compound, space group, system, method, remark, typical Cl–Cl NN distance [Å], typical dNN(Cl→Ni) [Å], typical dNN(Cl→Si) [Å], typical Ni–Ni NN distance [Å], typical dNN(Ni→Si) [Å], typical Si–Si NN distance [Å]
NiSi2, Fm-3m, "randomly placed Cl atoms on Si sites, 2.9 per 100 lattice sites, or 4% of the Si sites", DFT (PBEsol), many defects may have changed form on relaxing, 3.23, 2.24, 2.54, 3.73, 2.30, 2.64